Task: estimate the r²SCAN+rVV10 result for a shorted capacitor of polar (Pca21) Hf0.5Zr0.5O2 (001) between Ti-ended TiN(111) electrodes (8 cation planes thick, ordered alloy, rock-salt TiN strained to fit the film, abrupt single-domain model, polarization counted from cubic fluorite, polarized from bottom to top, with one O vacancy in the outermost layer at the top interface, one per 79 Å², neutral cell) (remark: not checked against measurements; the film became distorted at an interface).
Answer: number of electrons that the defect gives the bottom electrode's own atoms (Bader) -0.02 and number of electrons that the defect gives the top electrode's own atoms (Bader) -0.06

Task: estimate the RPBE//rev-vdW-DF2 result for the reaction Ni(Me-amd)2(g) → Ni(s) + 2 CH3CHNCH3(g) + 2 HCN(g) + H2(g) (Me-amd: N,N'-dimethylacetamidinate) (remark: this method missed its lab check, putting depositions too far uphill).
Answer: electronic reaction energy 1.92 eV, reaction free energy with each gas at 1 bar (200 °C) -1.40 eV, reaction free energy with each gas at 1 bar (300 °C) -2.00 eV and reaction free energy with each gas at 1 bar (400 °C) -2.59 eV

Q: What does transition-state theory with Eckart tunneling on PBE0-D3(BJ)//ωB97X-D3(BJ) give for F + RhH(CO)4 → HF + Rh(CO)4 (abstraction, gas phase) (remark: not checked against measurements; in ωB97M-V at 300 °C it's limited by collisions, so only an upper bound; overstated, as the saddle lies below the reactants)?
A: The log10 of the rate constant in cm³ molecule⁻¹ s⁻¹ (100 °C, high-pressure limit) is -9.3, the log10 of the rate constant in cm³ molecule⁻¹ s⁻¹ (200 °C, high-pressure limit) is -9.2, the log10 of the rate constant in cm³ molecule⁻¹ s⁻¹ (300 °C, high-pressure limit) is -9.2 and the log10 of the rate constant in cm³ molecule⁻¹ s⁻¹ (400 °C, high-pressure limit) is -9.1.

Q: What does DD-RSH-CAM give for Au on Li's site in ferroelectric LiTaO3 (R3c)?
A: The distance from the Au atom to its nearest neighbour, O (charge 0) is 2.19 Å and the displacement of the Au atom from the lattice site (charge 0) is 0.58 Å.

Q: What does r²SCAN+rVV10 give for the reaction Zr-O + H2S → Zr-SH + H-O of one molecule with one Zr-O bond in a-ZrO2 (in the reaction product formed at one typical 2.13 Å bond, where the attacked Zr had 7 O ligands and the departing O bound 3 Zr at 123° and 127° to that bond) (remark: a learned potential made the glass; other bonds change too; the molecule splits at another bond first; the attacked bond doesn't fully break)?
A: The distance from the attacked Zr to the leaving O is 2.20 Å, the distance from the attacked Zr to the molecule's S is 2.84 Å, the distance from the molecule's S to the transferred H is 3.39 Å and the distance from the leaving O to the transferred H is 1.01 Å.

Task: estimate the r²SCAN molecular dynamics result for one impact of a neutral 25 eV Ar atom on Si(100)-(2×1)-H (one per dimer atom) with 6.8 F per nm² in place of H (impinging along the normal, aimed 0.1 Å from the highest Si, with the line 0.59 Å from an F atom 1.5 Å over the top and 0.10 Å from an Si atom in the top level, surface at 0 K, depths below the host's highest atom (above it negative)) (remark: one trajectory, not a mean).
Answer: kinetic energy of the slab (at 42.3 fs) 15.50 eV, kinetic energy of the slab (at 61.7 fs) 15.53 eV, kinetic energy of the slab (at 101.8 fs) 11.12 eV, kinetic energy of the slab (at 141.9 fs) 5.83 eV, kinetic energy of the slab (at 210.9 fs) 6.67 eV and kinetic energy of the slab (at 243.9 fs) 7.05 eV

Task: estimate the HISS result for Ga_As near the Al2O3/As-terminated GaAs(001) interface (1.5 Å into the GaAs from interface 2, the lower As-terminated (001) face of GaAs against Al2O3, at a site bonded to 1 Al + 1 As + 2 Ga) (remark: one site in one model; includes a wider rearrangement of the stack; not converged with the cell's size; the same calculation in HSE06 missed its lab check).
Answer: effective correlation energy U (charge +1) -0.09 eV and effective correlation energy U (charge 0) 0.36 eV

Task: estimate the DFT (r2SCAN) result for Mn substituting for Ni at the Σ5 (210)[001] symmetric tilt grain boundary in CsCl-type NiAl (substituting on the most compressed Ni site, one solute atom per 0.73 nm²) (remark: not checked against measurements).
Answer: segregation energy from a substitutional site in bulk NiAl (negative if bound) -0.32 eV